DFT results

- Sc5GeTe4 (space group #166), spin-orbit: if heavy: the bands' velocities (r2SCAN, with PBEsol's spin-orbit correction) plasma energy ħω_p (r2SCAN) 2.70 eV
- Zn2Ag10Ca (space group #69): r²SCAN plasma energy ħω_p (r2SCAN) 6.14 eV, r2SCAN resistivity of a square wire of width 8 nm at 300 K 20.4 μΩ·cm, phonon-limited resistivity at 77 K from the Ziman formula (r2SCAN) 1.77 μΩ·cm, electron mean free time in the Drude model at 300 K 15.1 fs, phonon-limited (1/ρ)(dρ/dT) at T = 300 K from r2SCAN 0.345 % per K, r2SCAN electrical resistivity anisotropy ratio (max/min) 1.26